formula  symmetry  system  functional  remark  formation energy [eV per atom]
Cr₂LaP₂  I4/mmm  -  LDA  doubtful: it includes the strain energy of another functional's geometry  -0.83
Au₆La₂Ca  P6/mmm  -  PET-OMat-S (machine-learned potential)  -  -0.79
Rb2ZrCl4Br2  C2/m  -  PBEsol  -  -1.95
4H-gallium selenide  -  2D sheet, 1L  r²SCAN+rVV10  doubtful: it includes the strain energy of another functional's geometry  -0.63